Computed values

Within PET-MAD-S 1.6 (machine-learned potential), a (100)-oriented surface of AgCuHgSiS4 in I-4, no. 82 (slab thickness = 13.8 Å) is found to have a surface energy of 0.66 J/m2. Within r2SCAN+rVV10, the (110) surface of CrRu5Al4 in P4/mmm (8.4 Å film) is found to have a net magnetic moment of 0.22 μB/atom. A (10-10)-oriented surface of CrRhAs in P-62m, no. 189 (slab thickness = 11.1 Å) was studied in r²SCAN (remark: not the ground state), where its density of states within about 0.2 eV of the Fermi level equals 0.529 states/eV per atom, its spin polarisation near the Fermi level equals 32.45 % and its largest spin moment on one atom equals 3.699 μB. A Nb-for-Ta substitution (Nb_Ta) (site 1 of 2) in Ta3Mo13 in Amm2, no. 38 (1/6 substitution) was studied in PBEsol, where its substitution energy equals 0.15 eV. A Ge-for-P substitution (Ge_P) in Sr3Ca3As4P2 in P-62m, no. 189 (1/6 substitution) was studied in DSH (remark: doubtful), where its calculated widest gap near the Fermi level equals 0.298 eV, its calculated gap between filled and empty levels equals 0.298 eV and its net spin moment of the cell equals 1 μB. A (10-10) film of TiV2 (about 13 Å thick, with Zn for the outermost V) was studied in HSE06, where its work function equals 3.97 eV. Within SCAN+rVV10, the (001) surface of beta-CsBiS2 in P21/c (3.6 Å film) (remark: doubtful: it includes the strain energy of another functional's geometry) is found to have a surface energy of 0.32 J/m2. A Tl-for-In substitution (Tl_In) in ScInMnSe3 in Cmcm, no. 63 (1/6 substitution) was studied in HSE06 (remark: not the ground state; doubtful: it includes the strain energy of another functional's geometry), where its substitution energy equals -0.53 eV. Within LDA, Ga2TeSe4 in C2/m, no. 12 is found to have a formation energy of -0.40 eV/atom. Within r²SCAN, a (001)-oriented surface of RuAl2 in Fddd, no. 70 (slab thickness = 8.8 Å) is found to have a work function of 4.53 eV. A (100)-oriented surface of Ag4Al7 in C2/m, no. 12 (slab thickness = 9.1 Å) was studied in vdW-DF3-opt1, where its density of states within about 0.2 eV of the Fermi level equals 0.312 states/eV per atom. Within r2SCAN+rVV10, an Ag-for-Ni substitution (Ag_Ni) in BaNiGa2 in Cmcm, no. 63 (1/8 substitution) is found to have a density of states within about 0.4 eV of the Fermi level of 0.529 states/eV per atom. Within PBEsol, a Sn-for-Si substitution (Sn_Si) in LaMn2BSi2 in P4/mmm, no. 123 (1/8 substitution) is found to have a substitution energy of 1.05 eV. Within AM05, neutral Kr in an interstitial position (Kr_i) in CsCdTlCl6 in P312, no. 149 (27 atoms per supercell, pure elements as reference) (remark: doubtful: it includes the strain energy of another functional's geometry) is found to have a formation energy of 0.58 eV. Within r²SCAN, a Ge-for-Al substitution (Ge_Al) in ZrNbAlC in P63mc, no. 186 (1/8 substitution) is found to have a lattice constant a of 3.194 Å, a lattice constant c of 14.23 Å, a mean distance from the doped site to its 12 nearest neighbours of 3.054 Å and a change in volume per atom of -0.582 %. CrSi4P4 in P1, no. 1 was studied in TASK, where its density of states within about 0.4 eV of the Fermi level equals 0.162 states/eV per atom and its largest spin moment on one atom equals 2.522 μB. Within r²SCAN, ordered In0.75Ga0.25Se in Pm-3m, no. 221 is found to have a density of 6.294 g/cm³, a mean distance to the nearest neighbour of 2.888 Å, a lattice constant a of 5.775 Å, a mean distance from In to its 6 nearest neighbours of 2.888 Å and a mean distance from Ga to its 6 nearest neighbours of 2.888 Å. Within HSE06, CaMg2CdTe2Se2 in I4/mmm, no. 139 is found to have a hole mass (harmonic mean over directions) of 0.732 m_e. Neutral H in an interstitial position (H_i) in Cs2RuCl2Br4 in I4/mmm, no. 139 (36-atom simulation cell) was studied in r²SCAN, where its density of states within about 0.4 eV of the Fermi level equals 0.324 states/eV per atom, its spin polarisation near the Fermi level equals -94.25 %, its net spin moment of the cell equals 7 μB and its largest spin moment on one atom equals 1.505 μB. Within MACE-MPA-0+D3(BJ) (machine-learned potential), TaNbCl6Br2 in C2, no. 5 is found to have a formation energy of -1.43 eV/atom. Within r²SCAN, an Al-for-Ge substitution (Al_Ge) (site 2 of 3) in ScGe2 in C2/c, no. 15 (1/32 substitution) is found to have a density of states within about 0.4 eV of the Fermi level of 0.389 states/eV per atom. Y2Rh2Au in P4/mbm was studied in PBEsol, where its lowest optical phonon at the zone centre (negative if imaginary) equals 48.15 cm⁻¹. VMo7 in P4/mmm was studied in r²SCAN, where its density of states within about 0.4 eV of the Fermi level equals 0.522 states/eV per atom. Within r²SCAN, a Mn-for-Fe substitution (Mn_Fe) in Rh2O3(II)-type Fe2O3 (1/16 substitution) is found to have a substitution energy of -1.00 eV. A (100)-oriented surface of Ir2CoZn in I-4m2, no. 119 (slab thickness = 3.7 Å) was studied in PBEsol, where its work function equals 4.32 eV. Within r2SCAN+rVV10, a Te-for-Ti substitution (Te_Ti) in ramsdellite-type TiO2 (1/16 substitution) is found to have a calculated widest gap near the Fermi level of 1.936 eV and a calculated gap between filled and empty levels of 1.936 eV. Experimentally, undoped TiO2 (anatase, I41/amd) has a band gap of 3.2 eV (bulk value). Within mTASK, neutral B in an interstitial position (B_i) in TiTaCN in R3m, no. 160 (28-atom simulation cell) is found to have a density of states within about 0.4 eV of the Fermi level of 0.284 states/eV per atom. Within r2SCAN+D3(BJ), a (101)-oriented surface of YB2C2 in I4/mcm, no. 140 (slab thickness = 10.6 Å) is found to have a density of states within about 0.2 eV of the Fermi level of 0.183 states/eV per atom. A Mo-for-S substitution (Mo_S) in 2H-GaS (1/16 substitution) was studied in PBE0 (remark: doubtful), where its calculated widest gap near the Fermi level equals 0.201 eV and its calculated gap between filled and empty levels equals 0.000 eV. When undoped GaS (P63/mmc) is measured, the band gap is 2.53 eV. Within PET-MAD-S 1.6 (machine-learned potential), Bi2SbAu3F18 in Immm, no. 71 is found to have a volume of 21.1 Å³/atom. Within HSEsol, a (11-20)-oriented surface of K4BeP2 in R-3m, no. 166 (slab thickness = 5.5 Å) is found to have an ionization energy of 2.08 eV. A free-standing 2D crystal of RuInI6 in C2, no. 5 (1 ML) was studied in BEEF-vdW, where its net magnetic moment equals 0.12 μB/atom.